Simulation summary

Q: What does r2SCAN ΔSCF on r2SCAN+rVV10 geometries give for a surface Pt atom (bonded to 2 H and 9 Pt; 0.1 Å above the adsorbate-free surface's top heavy atom; one of 2 alike) beside reacted Si2H6 (split into 2 × SiH (on Pt) and 4 × H (on Pt)) on Pt(111) (clean surface) (areal coverage of 0.94 per square nanometer) (remark: its lab check passed, but had no case like this; other products may be lower)?
A: The EB(Pt 4f7/2) (EF = 0, calibrated to one experimental line) is 71.02 eV, the Pt 4f7/2 binding energy shift relative to the substrate peak is -0.04 eV, the initial-state Pt 4f7/2 chemical shift referenced to the substrate signal is -0.30 eV and the relaxation contribution to the Pt 4f7/2 chemical shift with respect to the substrate peak is 0.26 eV.